When C3 Ti1 V1 W1 in P-6 is calculated with DFT-PBEsol, the K_0 is 295 GPa.
We ran SevenNet-0+D3(BJ) (machine-learned potential) on Ac1 Ga1 O4 Sr1 in I4mm and found that its K_0 is 144 GPa.